Computed values

At the PBEsol level, a (100)-oriented surface of monoclinic ordered Ge0.5Si0.5O2 (P21, monoclinic) (4.3 Å film) shows an ionization energy of 8.4 eV.

According to HSEsol, a (100)-oriented surface of tetragonal ordered Hf0.5Ti0.5O2 (I-4m2, tetragonal) (5.8 Å film) has an ionization energy of 7.7 eV.

At the SCAN level, a (010)-oriented surface of monoclinic GaAl3PAs3 (Cm, monoclinic) (10.0 Å film) shows an ionization energy of 5.6 eV.

At the LDA level, a sheet of CdSn5O6 (Pmm2) (1 layer) (remark: doubtful) shows an ionization energy of 5.1 eV.

At the r2SCAN level, a (001)-oriented surface of orthorhombic zinc monoantimonide (4.0 Å film) shows an ionization energy of 4.6 eV.

According to PBE, a (100)-oriented surface of orthorhombic ordered Ga0.2Al0.8As (Imm2, orthorhombic) (8.0 Å film) has an ionization energy of 5.3 eV.

According to rev-vdW-DF2, a (0001)-oriented surface of α-gallium(III) oxide (9.0 Å film) has an ionization energy of 7.2 eV.

According to LDA, a (11-20)-oriented surface of rhombohedral ordered Sn0.5Ge0.25Si0.25 (R3m, rhombohedral) (6.4 Å film, hydrogen-capped) has an ionization energy of 4.6 eV.